ZrCuGe (Pnma, orthorhombic) was studied in r2SCAN, where its elastic modulus c<sub>11</sub> equals 237 GPa, its elastic modulus c<sub>12</sub> equals 102 GPa, its elastic modulus c<sub>13</sub> equals 83.3 GPa, its elastic modulus c<sub>22</sub> equals 234 GPa, its elastic modulus c<sub>23</sub> equals 124 GPa and its elastic modulus c<sub>33</sub> equals 222 GPa.
Within r2SCAN, Sr2AgAu3Zn4 (P-4m2) is found to have an elastic modulus c<sub>11</sub> of 92.0 GPa, an elastic modulus c<sub>12</sub> of 48.6 GPa, an elastic modulus c<sub>13</sub> of 70.8 GPa, an elastic modulus c<sub>33</sub> of 79.0 GPa, an elastic modulus c<sub>44</sub> of 21.8 GPa and an elastic modulus c<sub>66</sub> of 8.4 GPa.
Within r2SCAN, Sc<sub>4</sub>NbN<sub>5</sub> (Immm, orthorhombic) is found to have an elastic modulus c<sub>44</sub> of 180 GPa, an elastic modulus c<sub>55</sub> of 185 GPa and an elastic modulus c<sub>66</sub> of 176 GPa.
Ba6Rh2PdAg (R3) was studied in r2SCAN, where its elastic modulus c<sub>15</sub> equals -0.7 GPa.